AgSO4 (C2/c, monoclinic), (110) slab, on: cation by r2SCAN meta-GGA => adsorption energy E_ads of H2O on a surface metal or metalloid cation -0.70 eV, adsorption energy E_ads of NH3 on a surface metal or metalloid cation -1.08 eV, E_ads(H2O) − E_ads(NH3) on a metal or metalloid ion 0.38 eV